We ran DFT-LDA on a neutral I vacancy defect (2-fold site) in BrI₂PZn₃ in Pm (28-atom cell) and found that its M_tot per cell is 0.926 μB and its largest local spin magnetic moment μ_spin is 0.254 μB.